HISS run on V_O–H complex near the Si(001)/Si4O5N2 interface, 4.7 Å into the amorphous Si4O5N2 from interface 1 (remark: one site in one model; the defect moves or rebonds away from this site; its rebonding leaves an atom further out short of a bond; the passivant doesn't stay bonded at the defect; its depth differs with its charge; not checked against measurements) finished: H binding energy at fixed charge state q = +2 (free-atom reference, positive = bound) = 2.19 eV
HISS run on V_O–H complex near the m-HfO2(001)/a-SiO2 interface, 5.9 Å into the monoclinic HfO2 from interface 1 (remark: one site in one model; the passivant doesn't stay bonded at the defect; its depth differs with its charge; not checked against measurements) finished: H binding energy at fixed charge state q = +2 (free-atom reference, positive = bound) = 1.29 eV, binding energy (positive if bound) relative to a free H atom (Fermi level at the VBM of monoclinic HfO2) = 5.32 eV
HISS run on an O vacancy with added H near the interface of amorphous Al2O3 on β-Ga2O3(-201), 0.7 Å into the amorphous Al2O3 from interface 2 (remark: one site in one model; not checked against measurements) finished: H binding energy at fixed charge state q = +1 (free-atom reference, positive = bound) = 3.54 eV, binding energy (positive if bound) relative to a free H atom (Fermi level at the CBM of β-Ga2O3) = 2.65 eV
r2SCAN meta-GGA run on Mg_Ga-H complex near the a-HfO2/a-InGa3Zn2O8 interface, 2.9 Å into the amorphous InGa3Zn2O8 from interface 1 (remark: one site in one model; its depth differs with its charge; not checked against measurements) finished: energy gain on capture of a free H atom (positive if bound), Fermi level at the a-InGa3Zn2O8 valence band maximum = 4.94 eV
HSE06 hybrid DFT run on Si_Hf-H complex near the a-HfO2/a-InGaZnO4 interface, 2.6 Å into the amorphous HfO2 from interface 1 (remark: one site in one model; its depth differs with its charge; not checked against measurements) finished: H binding energy at fixed charge state q = +1 (free-atom reference, positive = bound) = 4.83 eV, H binding energy with EF at the conduction band edge of a-InGaZnO4 (free-atom reference, positive = bound) = 3.51 eV
HISS run on Pt_Si–H complex near the interface of HfO2/SiO2 on Si0.75Ge0.25(001) strained to Si, 3.1 Å into the Si0.75Ge0.25 from interface 1, the upper (001) face of Si0.75Ge0.25 against SiO2 (remark: one site in one model; not checked against measurements) finished: H binding energy at fixed charge state q = 0 (free-atom reference, positive = bound) = 2.27 eV, H binding energy at fixed charge state q = -1 (free-atom reference, positive = bound) = 2.57 eV, H binding energy at fixed charge state q = -2 (free-atom reference, positive = bound) = 2.36 eV, Eb vs. free H atom (EF = EV of Si0.75Ge0.25, positive when bound) = 2.33 eV, hydrogen binding energy referenced to the isolated atom (Fermi energy at the center of the Si0.75Ge0.25 bandgap, positive if favorable) = 2.47 eV, energy cost of removing the bound H as a free atom with EF at the conduction band edge of Si0.75Ge0.25 = 2.57 eV
HISS run on silicon dangling bond back-bonded to three N atoms with an H atom added, near the interface of Si3N4 on the polar faces of Al0.25Ga0.75N, 1.0 Å into the amorphous Si3N4 from interface 2, the N face, (000-1), of Al0.25Ga0.75N against Si3N4 (remark: one site in one model; a lower structure may be missing; not checked against measurements) finished: hydrogen binding energy referenced to the isolated atom (Fermi energy at the center of the Al0.25Ga0.75N bandgap, positive if favorable) = 2.75 eV, energy cost of removing the bound H as a free atom with EF at the conduction band edge of Al0.25Ga0.75N = 3.45 eV
r2SCAN meta-GGA run on oxygen vacancy with an added hydrogen atom near the interface of orthorhombic Hf0.5Zr0.5O2(100) deposited on amorphous SiO2, 1.8 Å into the orthorhombic Hf0.5Zr0.5O2 from interface 2 (remark: one site in one model; the passivant doesn't stay bonded at the defect; its depth differs with its charge; not checked against measurements) finished: H binding energy at fixed charge state q = +2 (free-atom reference, positive = bound) = 2.37 eV, binding energy (positive if bound) relative to a free H atom (Fermi level at the VBM of orthorhombic Hf0.5Zr0.5O2) = 5.18 eV, binding energy (positive if bound) relative to a free H atom (Fermi level at mid-gap of orthorhombic Hf0.5Zr0.5O2) = 2.95 eV
HISS run on Mg on Ga's site with added H near the interface of Al2O3 on GaN(0001), 3.5 Å into the GaN from interface 1, the Ga face, (0001), of GaN against Al2O3 (remark: one site in one model; its depth differs with its charge; not checked against measurements) finished: H binding energy at fixed charge state q = 0 (free-atom reference, positive = bound) = 4.29 eV, Eb vs. free H atom (EF = EV of GaN, positive when bound) = 3.29 eV, hydrogen binding energy referenced to the isolated atom (Fermi energy at the center of the GaN bandgap, positive if favorable) = 2.92 eV, energy cost of removing the bound H as a free atom with EF at the conduction band edge of GaN = 0.89 eV